GAM gives the (11-20) surface of hexagonal LaZnAsN (space group P63mc) (6.0 Å thick) a N(E) within ~0.2 eV of EF of 1.005 states/eV per atom.
MGGAC predicts that a (110) film of MgTi2Mo (about 9 Å thick (on the ordered crystal's own axes)) has a N(E) within ~0.2 eV of EF of 1.113 states/eV per atom.
LDA predicts that the (001) surface of orthorhombic CaGa2Al (space group Pnma) (16.7 Å thick) has a N(E) within ~0.2 eV of EF of 0.293 states/eV per atom.
rSCAN gives Heusler Co2MnGa (space group Fm-3m) a N(E) within ~0.2 eV of EF of 0.620 states/eV per atom, a mean Fermi velocity ⟨vF⟩ of 2.325 10⁵ m/s, a spin polarisation of the electronic states near the Fermi level of 21.96 % and a largest single-site spin moment (m_max) of 2.875 Bohr magnetons. As measured, Co2MnGa (Fm-3m) has an ordered moment of 3 μB (L21, for Mn).
GAM predicts that CoNi3Cu3 (space group R3m) has a N(E) within ~0.2 eV of EF of 0.984 states/eV per atom, a spin polarisation of the electronic states near the Fermi level of -70.39 % and a largest single-site spin moment (m_max) of 1.800 Bohr magnetons.
r2SCAN predicts that the (0001) surface of trigonal NbW2 (space group P-3m1) (11.0 Å thick) has a N(E) within ~0.2 eV of EF of 0.846 states/eV per atom.
r2SCAN predicts that the (010) surface of orthorhombic ScSbTe (space group Pnma) (4.0 Å thick) has a N(E) within ~0.2 eV of EF of 0.970 states/eV per atom.
PBEsol predicts that the (10-10) surface of trigonal Cu2FeAlO4 (space group P-3m1) (7.3 Å thick) (remark: doubtful: the run may have ended in a false, metastable or unconverged electronic or spin state) has a N(E) within ~0.2 eV of EF of 0.294 states/eV per atom, a spin polarisation of the electronic states near the Fermi level of -89.50 % and a largest single-site spin moment (m_max) of 2.471 Bohr magnetons.
mBEEF predicts that the (100) surface of tetragonal ScNbSi (space group I4/mmm) (7.7 Å thick) has a N(E) within ~0.2 eV of EF of 1.029 states/eV per atom.
HSE12s predicts that the (100) surface of RhPt3 (space group I4/mmm) (3.9 Å film) (remark: doubtful) has a N(E) within ~0.2 eV of EF of 0.686 states/eV per atom.
LDA predicts that the (110) surface of cubic RhNiZn2 (space group Fm-3m) (4.1 Å thick) has a N(E) within ~0.2 eV of EF of 1.198 states/eV per atom.
r2SCAN gives a (110) film of MnFe2PdNi2 (about 7 Å thick (on the ordered crystal's own axes), with Co for the outermost Mn) a N(E) within ~0.2 eV of EF of 0.742 states/eV per atom, a spin polarisation of the electronic states near the Fermi level of -61.96 % and a largest single-site spin moment (m_max) of 3.578 Bohr magnetons.